Computed values

## gaseous InMe2(OH2), name: aquadimethylindium
ωB97X-D3(BJ) results
Hirshfeld atomic charge of In: 0.32 e
Hirshfeld charge q(CH3) of each methyl ligand: -0.23 e
Hirshfeld charge on the aqua ligand: 0.15 e
Hirshfeld atomic spin population of indium: 0.71
Hirshfeld Nα − Nβ for each methyl ligand: 0.14
Hirshfeld spin population on the aqua ligand: 0.01

## CH₄ on the (0001) face of hydroxylated hexagonal La₂O₃ with 10.0 OH/nm², molecularly adsorbed at 0.83 per nm²
RPBE-D3//r2SCAN+rVV10 results
remark: not checked against measurements; one of several forms of this termination; the surface is metastable, as it has a lower form
Ead (negative values indicate attraction to the surface): -0.25 eV

## an adatom of Si on free-standing monolayer 2H-MoTe2
HSE06 results
remark: the same atoms are lower as another defect; may be a broken-symmetry spin state; such sites, shapes and spins missed their lab check
total spin magnetisation (q = +1): 1 μB
total spin magnetisation (q = -1): 1 μB

## amorphous Si₃N₄ with 4.3 NH₂ and 4.3 NH per 100 Å² of surface, RuO4 adsorbed on a full inhibitor layer of benzenethiol (bound by PhSH + NH2* → C6H5S* + NH3; 3.4 per nm²), 10 Pa gas pressure, 1.16 nm² cell
transition-state theory on r2SCAN+rVV10 results
remark: not checked against measurements; one patch of a glass that a learned potential made; the slab has a lower form; with estimated vibrations
log10 of the equilibrium fractional coverage by the intact molecule at 250 °C, ignoring reactions: -8.6

## a free-standing (001) film of 6 cation layers cut from β (C2/m) Ga2O3, indexed on a 12.2 × 3.0 × 5.8 Å cell, 2×1 cell, with 4 H2O taken up on each face per 37 Å² cell
r2SCAN+rVV10 results
remark: not checked against measurements
bond length averaged over cation layer 1 as counted from each of the two surfaces: 1.929 Å
bond length averaged over cation layer 2 as counted from each of the two surfaces: 1.930 Å
bond length averaged over cation layer 3 as counted from each of the two surfaces: 1.930 Å

## •N=Si2 center near the interface of Si₃N₄ on Si(001), 4.2 Å deep in a-Si₃N₄, measured from interface 2
TASK results
remark: one site in one model; one charge is only metastable; the same calculation in HSE06 missed its lab check
(+1/0) charge transition level above the Si VBM: -2.20 eV

## one Ru atom on free-standing pristine monolayer 1H-MoS2, at 2% biaxial tension
RPBE on r2SCAN+rVV10 geometries results
remark: the same calculation in r2SCAN+rVV10 missed its lab check
E_sheet + E_free atom − E_sheet+atom at the most stable site: 2.36 eV
saddle-point energy for passing through, measured from the free-atom limit: 0.12 eV

## adsorbed OOH on W(110)
r2SCAN+rVV10//rev-vdW-DF2 results
remark: the same calculation in rev-vdW-DF2 missed its lab check; some starts fell apart, so it may be short-lived
formation energy ΔEf with respect to gaseous H₂O and H₂: 2.45 eV

## AlN(10-10) passivated with one NH₂ group per top-layer Al and one H atom per top-layer N, reaction NH2* + aniline → NHPh* + NH3 (surface group's replacement), simulation box cross-sectional area: 0.93 nm2
r2SCAN+rVV10 results
remark: not checked against measurements; a lower path may exist
forward barrier from the adsorbed state: 1.54 eV
saddle-point energy relative to the reactant asymptote: 0.89 eV
reverse barrier from the adsorbed products: 0.05 eV

## formation of [TeO₂F₃(OH)]²⁻(aq) and H⁺(aq) from [TeOF₃(OH)₂]⁻(aq)
PBE0-D3(BJ)/SMD//B3LYP-D4 with no outer waters and a literature proton hydration energy results
remark: the same calculation in ωB97M-V/SMD missed its lab check; the method's mean absolute error on like measurements is 4.1 log units
dissociation constant (pKa, 25 °C): 10.7

## gaseous CH2FO⁻, anion of: fluoromethoxy radical
ωB97M-V//ωB97X-D3(BJ) results
ground-state multiplicity: 1

## dipolar dissociation (DD) channel e⁻ + WHF₄ → F⁻ + [WHF₃]⁺ + e⁻ (gas phase)
B2GP-PLYP-D3(BJ)//ωB97X-D3(BJ) results
remark: not checked against measurements
thermochemical threshold at 0 K: 10.16 eV